DFT results

DFT (r2SCAN) run on Nb3P in Pm-3n, no. 223, (210) facet finished: surface energy γ = 1.96 J m⁻²
DFT (r2SCAN) run on Zr3Mn4Ge4 in Immm finished: theoretical density = 7.10 g/cm3, formation energy with respect to competing phases = 42 meV/atom, cohesion energy = 4.71 eV per atom, DOS at the Fermi level = 0.46 per eV per atom
DFT (r2SCAN) run on Sn2InAgBa in I4mm, no. 107 finished: calculated band-gap energy = 0.00 eV
r2SCAN+rVV10 run on InAs2Te in P4/mmm, (201) surface (remark: perhaps lowered by a distortion) finished: surface energy γ = 0.14 J m⁻²
DFT (r2SCAN) run on Zr3GeO8 in P-43m, no. 215 finished: formation energy = -3.27 eV per atom
DFT (PBEsol) run on Ga11ZnCo4 in P2/m, no. 10 finished: theoretical density = 7.35 g/cm3, formation energy with respect to competing phases = -2 meV/atom, DOS at the Fermi level = 0.37 per eV per atom
r2SCAN+rVV10 run on Nb2Sr3O8 in R-3m, no. 166 finished: magnetic moment = 0.00 μB/atom
strained cells' levels (r2SCAN, without spin-orbit coupling) run on MgTl2SiTe4 in I-42m, no. 121 finished: hole deformation potential = 2.6 eV
r2SCAN+rVV10 run on NbSbAs2O8 in Pc, no spin finished: theoretical density = 5.33 g/cm3, cohesion energy = 4.99 eV per atom
r2SCAN0 run on cubic CaSiO3 perovskite in Pm-3m finished: calculated band-gap energy = 7.55 eV
Meep, on r2SCAN run on ZrSc5C4 in C2/m, no. 12 finished: WGP ER (λ = 365 nm) = 19.3 dB, wire-grid polarizer transmittance at 365 nm = 66 %
Meep, on r2SCAN+rVV10 run on Sn2Al2Ac3 in Immm, no. 71 finished: WGP ER (λ = 248 nm) = 22.1 dB, wire-grid polarizer transmittance at 248 nm = 48 %
r2SCAN, from the optical spectrum run on Ti4CN3 in R-3m, no. 166 finished: plasma frequency of the conduction electrons = 6.32 eV
Boltzmann equation in the hybrid HSE06 run on ordered Mg0.25Cd0.25Zn0.5S in I-42m, no. 121, temperature: 300 finished: average lattice thermal conductivity at 300 K from the Boltzmann transport equation (HSE06) = 11.78 W m⁻¹ K⁻¹, lattice thermal conductivity along the least conductive direction at 300 K (BTE, HSE06) = 11.52 W m⁻¹ K⁻¹, anisotropy factor κ_lat(max)/κ_lat(min) at T = 300 K from the BTE with the HSE06 hybrid functional = 1.03, HSE06 mean relative line width of the phonon modes at 300 K from the Peierls-Boltzmann equation = 1.33 %, proportion of lattice thermal conductivity due to interband phonon tunnelling at 300 K (Boltzmann transport, HSE06) = 0.91 %
DD-RSH-CAM with spin-orbit coupling run on chalcopyrite SnMgAs2 in I-42d, no. 122 finished: calculated band-gap energy = 1.32 eV
hybrid DFT (HSE06) run on ZnBa2As2 in Ibam, no. 72 finished: magnetic moment = 0.00 μB/atom